Calculated properties

compound & symmetry & case & theory & remark & result \\
\hline
HfGe2SiO8 & Pmmm & pressurized to 7.5 GPa & GGA-PBE & - & me* 0.37 mₑ \\
Mn5Se8 & C2/m & - & GGA-PBE & - & density of electronic states g(E) within roughly 0.4 eV on either side of the Fermi level 0.487 states/eV per atom; spin polarisation in the vicinity of the Fermi level 15.66 %; maximum site-projected spin moment 4.066 μB \\
Li2TaNbO6 & R3 & +1% biaxial strain in the (0001) plane & GLLB-SC & doubtful & me* 1.80 mₑ \\
RuCoAl2 & P4/mmm & pressurized to 3 GPa & GGA-PBEsol & - & density of electronic states g(E) within roughly 0.2 eV on either side of the Fermi level 0.538 states/eV per atom; average vF 4.043 10⁵ m/s \\